Computed values

compound	symmetry	method	result
AuCs5As2	#166	HSE12	calculated smallest direct gap 1.970 eV
Cu4AgCa2As3	#115	AM05	density of states within about 0.4 eV of the Fermi level 0.299 states/eV per atom